DFT results

compound & case & method & remark & result \\
\hline
near-interfacial germanium vacancy in a SiO2/Si0.75Ge0.25 heterostructure ((001) orientation, Si0.75Ge0.25 strained to match Si) & 6.3 Å into the Si0.75Ge0.25 from interface 1, at a site bonded to 1 Ge + 3 Si, Fermi level at the VBM of Si0.75Ge0.25, against Ge & r2SCAN & one site in one model; a nearby site is lower; a lower state of another sort isn't counted; not checked against measurements & ΔEf, charge state +1 3.93 eV \\
BHN(C(CH3)(NCH3))(CH3)* on Ir(111) & - & r2SCAN+rVV10//rev-vdW-DF2 & the same calculation in rev-vdW-DF2 missed its lab check; some starts fell apart, so it may be short-lived & formation energy w.r.t. BH3(g) + NH3(g) + CH4(g) + H2(g) 0.59 eV \\
CH3O adsorbed on Al/Co-terminated CoAl(110) & - & r2SCAN+rVV10//rev-vdW-DF2 & the same calculation in rev-vdW-DF2 missed its lab check; the slab's lower magnetic state isn't used & formation energy relative to CH4(g), H2O(g) and H2(g) -0.07 eV \\
CH2CHC adsorbed on the Al/Sc-terminated Al3Sc(111) surface & - & optB88-vdW//rev-vdW-DF2 & the same calculation in rev-vdW-DF2 missed its lab check & energy of formation from CH4(g) and H2(g) 3.26 eV \\
one added water molecule (whole or as two hydroxyls) in amorphous In-Ga-Zn oxide (In:Ga:Zn = 1:3:6) & at a site beside a void where it rests at charge 0 as two hydroxyls, with O bonded to Zn at 1.93 Å, Zn at 1.93 Å, and O bonded to Ga at 1.86 Å, Zn at 1.92 Å, Fermi level at the conduction band minimum, against water vapour & HSE06 (relaxed in HSE06) & a learned potential made the glass; not checked against measurements, and a related check on crystals missed; without dispersion; one site in one model; includes a lasting rearrangement of the glass & ΔEf (charge 0) -1.61 eV \\
CHCCH adsorbed on the N/Ti-terminated TiN(100) surface & - & r2SCAN+rVV10//rev-vdW-DF2 & the same calculation in rev-vdW-DF2 missed its lab check & energy of formation from CH4(g) and H2(g) 5.45 eV \\
SiF2N(CH3)2 adsorbed on Ni-terminated δ-Ni2Si(100) (axes b < a < c) & - & r2SCAN+rVV10//rev-vdW-DF2 & the same calculation in rev-vdW-DF2 missed its lab check & E_f vs. CH4(g), NH3(g), SiH4(g), HF(g) and H2(g) -3.16 eV \\
CH3CH2CH* on Mo(110) & - & rev-vdW-DF2 & this method missed its lab check & energy of formation from CH4(g) and H2(g) 1.27 eV \\
interstitial O in amorphous InGaZnO4 (cooled at 270 K/ps) & at a site where it rests at charge 0 as a peroxide ion, with O bonded to In at 2.17 Å, In at 2.23 Å, In at 2.24 Å, and O bonded to Ga at 1.90 Å, In at 2.25 Å, Fermi level at the conduction band minimum, against ½O2 & HISS & a learned potential made the glass; not checked against measurements, and a related check on crystals missed; one site in one model & ΔEf (charge 0) 0.77 eV; ΔEf (charge -2) -2.14 eV \\
Hf(NH3)F3 adsorbed on Hf/N-terminated HfN(100) & - & optB88-vdW//rev-vdW-DF2 & the same calculation in rev-vdW-DF2 missed its lab check; the program warned about an electronic state & formation energy taking Hf(s), HF(g), NH3(g) and H2(g) as the reference states -8.20 eV \\
COOH/NiSi2(111) (Si-terminated) & - & RPBE//rev-vdW-DF2 & the same calculation in rev-vdW-DF2 missed its lab check & formation energy relative to H2O(g), CH4(g) and H2(g) 2.27 eV \\
single N-for-O substitution in an amorphous oxide with cation composition In:Ga:Zn = 2:1:3 & at an O site originally bonded to In at 2.19 Å, In at 2.22 Å, In at 2.23 Å, In at 2.25 Å, Fermi level at the conduction band minimum, against ½N2 and ½O2 & HSE06 (relaxed in HSE06) & a learned potential made the glass; not checked against measurements, and a related check on crystals missed; one site in one model & ΔEf (charge +1) 5.56 eV; ΔEf (charge -1) 3.98 eV \\
adsorbed SiH2OCH(CH3)2 on Si–Ti-terminated C54-TiSi2(131) (lattice constants ordered a < b < c) & - & RPBE//rev-vdW-DF2 & the same calculation in rev-vdW-DF2 missed its lab check & formation energy w.r.t. CH4(g) + H2O(g) + SiH4(g) + H2(g) 0.94 eV \\
amorphous indium zinc oxide (2:1 In:Zn) with one O replaced by Cl & at an O site originally bonded to Zn at 2.07 Å, Zn at 2.10 Å, In at 2.17 Å, In at 2.32 Å, Fermi level at the conduction band minimum, against ½Cl2 and ½O2 & HSE06 & a learned potential made the glass; not checked against measurements; one site in one model & ΔEf (charge +1) 0.46 eV \\
Al(CH3CH(CH2)CH3)3I on Al-terminated Al3Ti(110) & - & rev-vdW-DF2 & this method missed its lab check & formation energy taking Al(s), CH4(g), HI(g) and H2(g) as the reference states 5.23 eV \\
RuO(cymene) adsorbed on Ru(0001) & cymene: p-cymene & optB88-vdW//rev-vdW-DF2 & the same calculation in rev-vdW-DF2 missed its lab check & formation energy taking Ru(s), CH4(g), H2O(g) and H2(g) as the reference states 7.22 eV \\